Calculated properties

CsH₄PdRb (I4̄m2) by HSE06 => density ρ 3.297 g/cm^3, average distance from each atom to its closest neighbor 2.065 Å, cell parameter a 6.298 Å, cell length c 8.349 Å, mean interatomic distance between rubidium and its 8 nearest neighbouring atoms 3.106 Å, mean interatomic distance between cesium and its 8 nearest neighbouring atoms 3.106 Å
CuLaRuY(110) slab (F4̄3m), 12.2 Å thick film by HSEsol+SOC (remark: doubtful: it includes the strain energy of another functional's geometry) => specific surface energy 1.1 J/m2
BiIn₂Ni₈ (P4/mmm) by BEEF-vdW => electronic DOS in a window of about ±0.4 eV centered on the Fermi energy 1.002 states/eV per atom
Al₂BP₃ (Imm2) by r2SCAN => formation enthalpy -0.5 eV per atom
TiCuAl (I4mm) by vdW-DF-C09 => electronic DOS in a window of about ±0.4 eV centered on the Fermi energy 0.705 states/eV per atom
Al₁₀MgO₁₆ (R3m), neutral Mg-on-Al antisite (site 3 of 6), 27 atoms/cell by WC => total spin moment per cell 1 Bohr magnetons, largest atomic spin magnetic moment 0.079 Bohr magnetons
Al₆CoRh₂Ru₃(001) slab (Immm), 6.3 Å thick film by HSE03 => calculated bandgap energy 0.0 eV
HfO₄W(110) slab (I4₁md), 9.6 Å thick film by r2SCAN => E_vac − E_CBM 4.3 eV
CsLiSnCl6 (P312), (11-20) surface, 9.8 Å film by MACE-MPA-0+D3(BJ) (machine-learned potential) => specific surface energy 0.3 J/m2
Co2FeSi (Fm-3m), As substituting for Fe, 1 in 8 by HSE06 (remark: doubtful: it includes the strain energy of another functional's geometry) => ΔE_sub 2.1 eV
Zn2Si2P3As (C2), Sb substituting for As, 1 in 4 by revTPSS (remark: doubtful: it includes the strain energy of another functional's geometry) => ΔE_sub 0.9 eV
Ge4Si11C (Pm) by PBEsol => electronic DOS in a window of about ±0.4 eV centered on the Fermi energy 0.089 states/eV per atom
Y2RuNi3P4 (P-4m2), Sb substituting for P (site 2 of 3), 1 in 16 by r2SCAN => cell parameter a 3.993 Å, cell length c 9.292 Å, average distance from the dopant site to its 4 nearest neighbors 2.424 Å, volume change per atom 2.056 %
MoS₈TiW₂ (Pmm2), neutral S-site vacancy (next to 2 Ti and 1 W), relative to the pure elements, supercell of 24 atoms by rVV10 => E_form 2.1 eV
Ag₂LaSi₂(100) slab (I4/mmm), 6.4 Å thick film by r2SCAN+D3(BJ)+SOC => specific surface energy 1.7 J/m2
rhombohedral BaCeO₃(112̄0) slab (R3̄c), 12.5 Å thick film by GAM (remark: doubtful: it includes the strain energy of another functional's geometry) => specific surface energy 0.7 J/m2
CaCu₆Si₂ (P4/mmm), neutral Si-on-Cu antisite (6-fold site), 36 atoms/cell by PBEsol => electronic DOS in a window of about ±0.4 eV centered on the Fermi energy 0.300 states/eV per atom
AlCLaY₂ (P4/mmm) by HSE06 => electronic DOS in a window of about ±0.4 eV centered on the Fermi energy 0.312 states/eV per atom
Fe₂Ge, thin film exposing the (110) face, approximately 11 Å thick, with Co on the outermost Fe sites by LDA => electronic DOS in a window of about ±0.2 eV centered on the Fermi energy 1.051 states/eV per atom, spin polarization P close to the Fermi level -47.07 %, largest atomic spin magnetic moment 2.176 Bohr magnetons
Sc4SiGeO10 (I-4m2) by PBEsol => incompressibility 166 GPa
AuBr₄KRb (Pmmm) by PET-OMAD-S (machine-learned potential) => Voigt–Reuss–Hill shear modulus 7.00 GPa, Young's modulus (Voigt–Reuss–Hill average) 17.47 GPa, Γ-point frequency of the computational cell's topmost phonon branch 189.5 cm^-1, E_mix (ref. K₂AuBr₄ and Rb₂AuBr₄, both P4/mmm) 0.711 meV per atom, Voigt-Reuss-Hill Poisson ratio ν_VRH 0.248, longitudinal wave velocity of the polycrystalline aggregate 2.179 km s⁻¹
Hf₂NiPdSi₄ (Pm) by r2SCAN => cell parameter a 6.023 Å, lattice constant b 3.033 Å, cell length c 6.811 Å
AgInNi₄ (F4̄3m), Fe replacing Ni, 1/16 substitution by PBEsol => cell parameter a 6.768 Å, average distance from the dopant site to its 6 nearest neighbors 2.361 Å
Ag₄GaSn₃Sr₂ (C222), Na replacing Sr, 1/6 substitution by r2SCAN => electronic DOS in a window of about ±0.4 eV centered on the Fermi energy 0.457 states/eV per atom
O₅TaV (Pnma) by r2SCAN => formation enthalpy -2.8 eV per atom
HfZn₅Zr₄ (P4/mmm) by PBEsol => elastic stiffness coefficient c33 158.8 GPa, elastic stiffness coefficient c44 79.98 GPa, Voigt-Reuss-Hill Poisson ratio ν_VRH 0.308, longitudinal wave velocity of the polycrystalline aggregate 4.842 km s⁻¹, shear sound speed (polycrystalline) 2.550 km s⁻¹, Debye temperature from elastic constants 325.6 K
Sc5Si3 (P63/mcm), Ti substituting for Sc (8-fold site), 1 in 30 by MS1 (remark: doubtful: it includes the strain energy of another functional's geometry) => ΔE_sub 0.4 eV
PdRhSc₂ (Immm) by PBEsol => electronic DOS in a window of about ±0.4 eV centered on the Fermi energy 0.611 states/eV per atom, Voigt–Reuss–Hill shear modulus 35.32 GPa, Young's modulus (Voigt–Reuss–Hill average) 97.63 GPa, Voigt-Reuss-Hill Poisson ratio ν_VRH 0.382, longitudinal wave velocity of the polycrystalline aggregate 5.001 km s⁻¹, shear sound speed (polycrystalline) 2.185 km s⁻¹
CHf₂N₂Nb(110) slab (I4mm), 9.0 Å thick film by PBEsol => electronic DOS in a window of about ±0.2 eV centered on the Fermi energy 0.356 states/eV per atom
BrK₅O₂Pd (P4/mmm), Ca replacing K (10-fold site), 1/20 substitution by HSE06 (remark: doubtful) => total spin moment per cell 0.500 Bohr magnetons, largest atomic spin magnetic moment 0.023 Bohr magnetons
Ag₂Cd₂Pt (Cm) by r2SCAN => density ρ 11.91 g/cm^3, average distance from each atom to its closest neighbor 2.851 Å, cell parameter a 9.163 Å, lattice constant b 4.161 Å, cell length c 6.480 Å, angle between the a and c axes of the conventional cell 134.1 degrees
Ca₃Ge₄Mg₄ (C2/m), Sb replacing Ge (6-fold site), 1/12 substitution by r2SCAN => cell parameter a 8.675 Å, lattice constant b 14.98 Å, cell length c 4.503 Å, average distance from the dopant site to its 6 nearest neighbors 2.927 Å, volume change per atom 1.737 %